According to PBEsol, BaInGa2Ge in C2 has a lowest optical-branch frequency at the BZ center (negative for an imaginary mode) of 62.08 cm⁻¹.

At the PBEsol level, tetragonal AuAg2In in I4/mmm shows a lowest optical-branch frequency at the BZ center (negative for an imaginary mode) of 77.07 cm⁻¹.

At the PET-OMat-S (machine-learned potential) level, tetragonal CaAg4Zn2 in I4/mmm shows a lowest optical-branch frequency at the BZ center (negative for an imaginary mode) of 49.76 cm⁻¹.

According to MACE-MPA-0 (machine-learned potential), tetragonal LaRuFeSi2 in I-4m2 has a lowest optical-branch frequency at the BZ center (negative for an imaginary mode) of 114.6 cm⁻¹.

At the PET-OMat-S (machine-learned potential) level, CaScNi2Al4 in Amm2 shows a lowest optical-branch frequency at the BZ center (negative for an imaginary mode) of 141.4 cm⁻¹.

According to PBEsol, monoclinic Cd4HgS4Te in Cm has a lowest optical-branch frequency at the BZ center (negative for an imaginary mode) of 21.65 cm⁻¹.

At the PBEsol level, trigonal Ni3Cu2Ga in P-3m1 shows a lowest optical-branch frequency at the BZ center (negative for an imaginary mode) of 120.4 cm⁻¹.

At the PET-OMat-S (machine-learned potential) level, hexagonal Ti4C2SSe in P-6m2 shows a lowest optical-branch frequency at the BZ center (negative for an imaginary mode) of 136.2 cm⁻¹.

At the PBEsol level, tetragonal Mg2AuGaSe4 in I-42m shows a lowest optical-branch frequency at the BZ center (negative for an imaginary mode) of 18.91 cm⁻¹.

At the MEAM (force field) level, rhombohedral PtCu6 in R-3m shows a lowest optical-branch frequency at the BZ center (negative for an imaginary mode) of 119.8 cm⁻¹.

According to PBEsol, ZrNbNO3 in P21 has a lowest optical-branch frequency at the BZ center (negative for an imaginary mode) of 131.9 cm⁻¹.

According to PBEsol, CsAcSSe in R3m has a lowest optical-branch frequency at the BZ center (negative for an imaginary mode) of 45.93 cm⁻¹.

According to PBEsol, tetragonal MoMn2Ga in P4/mmm has a lowest optical-branch frequency at the BZ center (negative for an imaginary mode) of 120.7 cm⁻¹.

According to PET-OMAD-S (machine-learned potential), MgNb2Ir3 in P4/mmm has a lowest optical-branch frequency at the BZ center (negative for an imaginary mode) of 71.19 cm⁻¹.

According to PBEsol, orthorhombic In3Al2N2P3 in Imm2 has a lowest optical-branch frequency at the BZ center (negative for an imaginary mode) of 53.41 cm⁻¹.

According to PBEsol, tetragonal Sr5MgIn4 in P4/mmm has a lowest optical-branch frequency at the BZ center (negative for an imaginary mode) of 36.82 cm⁻¹.